DFT results

- AgMgF3 (space group R-3c), (11-20) surface, ending in 2 F over F, from the bulk band edges: r²SCAN ionization potential 6.97 eV
- rhombohedral barium metatitanate (space group R3m), Ru_{i} defect: r2SCAN with HSE06 band edges (remark: further charges may be stable) transition level above valence band (+1/0) 3.05 eV, transition level below conduction band (+1/0) 0.91 eV
- magnetoplumbite-type strontium dodecaaluminate (10-12), terminated by a half layer of Al, with AlO beneath: r²SCAN tensile surface stress averaged over directions -0.8 N/m
- In3Ru (space group P42/mnm), V_{Ru}[0] defect, Ru-rich limit: r²SCAN change of net moment 0.0 μB
- (Bi0.9Sb0.1)2Te3 (space group R-3m), statistically disordered mixed crystal: r2SCAN+rVV10 volume 34.8 Å³/atom
- K4BeP2 (space group R-3m), Si on P's site: r2SCAN+rVV10 with HSE06 band edges transition level above valence band (0/-1) 1.71 eV, transition level below conduction band (0/-1) 0.18 eV
- Ca7LaN3 (space group P3m1): r2SCAN+rVV10 formation energy -0.76 eV/atom
- ilmenite-type zinc tin trioxide, Li_{Zn} defect: r2SCAN with HSE06 band edges (remark: further charges may be stable) unpaired electrons (charge 0) 1, unpaired electrons (charge -1) 0.00
- C6H3N2SBr (space group P-1), P on N's site, site 2i at 0.36 0.05 0.69, in equilibrium with the phases into which the crystal would decompose: r2SCAN+rVV10 with HSE06 band edges formation energy with Fermi level in mid gap 1.83 eV
- Fe4Si2Zr (100) (space group Pnnm), terminated by a half layer of Zr, with Fe beneath: r²SCAN tensile surface stress averaged over directions 1.4 N/m
- α-PbO2-type germanium(IV) oxide (space group Pbcn), V_{O} defect: r2SCAN with HSE06 band edges (remark: further charges may be stable) zero phonon line (hole capture at charge 0) 2.75 eV, relaxation energy (hole capture at charge 0) 1.31 eV, mean phonon energy (hole capture at charge 0) 50 meV, lower bound on the Huang Rhys factor (hole capture at charge 0) 26.2, classical barrier to nonradiative capture (hole capture at charge 0) 0.40 eV, emission peak if radiative (hole capture at charge 0) 1.45 eV
- Mg2CdTe3 (space group Cc), V on Mg's site, site 4a at 0 0.08 0, in the growth that favours it most: r2SCAN+rVV10 with HSE06 band edges formation energy with Fermi level in mid gap 1.16 eV